Computed values

formula; space group; theory; wavenumber of the most intense infrared band [1/cm]; IR intensity of the most intense mode [km/mol]; total infrared absorption intensity [km/mol]; highest longitudinal-optic (LO) polar mode frequency [1/cm]
AgF6PSe3; C2/m; r2SCAN+rVV10 and r2SCAN; 806; 1053; 3488; 868
N12P6SeZn4; I-43m; r²SCAN; 1027; 13083; 27735; 1147
Ca2F6Ni; P4_2/mnm; r2SCAN+U and HSE06; 384; 941; 2321; 522
AgCoO2; P63/mmc; r2SCAN+U; 593; 1187; 1479; 711
SrMg2F6; P-31m; r²SCAN; 422; 1140; 2183; 579
La3S6Sc; Pnnm; r²SCAN; 191; 1514; 6380; 396
Ag2CuO12P4; C2/c; r2SCAN and HSE06; 891; 2731; 13597; 1310
HfO5SiSr; C2/c; r²SCAN; 578; 1262; 7484; 981
BaF6Sr2; I4/mmm; r²SCAN; 205; 1197; 1927; 373
Fe3N5Sr3; P-1; r2SCAN and HSE06; 531; 1053; 9058; 710
Ag2SiSnTe4; Fmm2; r2SCAN+rVV10 and r2SCAN; 106; 559; 1762; 363
Al2B2CaO7; R-3c; r²SCAN; 1273; 4789; 9163; 1407